Compound & Space group & Method & ΔE relative to Pbca [meV/atom] \\
\hline
Sc$_{2}$O$_{3}$ & #60 & GGA-PBEsol & 13.55 \\